First-principles data

formula & system & functional & remark & result \\
\hline
SF4 adsorbed on amorphous SiO2 with 4.1 OH per nm² & coverage 0.69 per nm², intact & r2SCAN+rVV10 & this method missed its lab check; one small patch, and a learned potential made the glass; the surface is metastable, as it has a lower form & adsorbate binding energy E$_b$ (more negative = stronger binding) -0.64 eV \\
amorphous-phase InGaZnO$_4$ & Ga atom (bonded to 4 O; 3.43 Å from the defect) at interstitial H (charge -1; as a hydroxyl; nearest metals Zn at 2.2 Å, Zn at 2.4 Å, In at 2.8 Å, Ga at 2.9 Å and Zn at 3.1 Å) & DFT (r2SCAN) & not checked against measurements; a learned potential made the glass; metals trap two of the electrons, and in HSE06 such forms are almost never as stable as charge +1; includes a lasting rearrangement of the glass; without the cell's charged background, about 0.2 eV higher per unit of positive charge; with the core hole its sign may differ & initial-state chemical shift of the Ga 1s binding energy from its mean in the defect-free film 0.34 eV; change in the atom's initial-state Ga 1s binding energy on introducing the defect 0.26 eV \\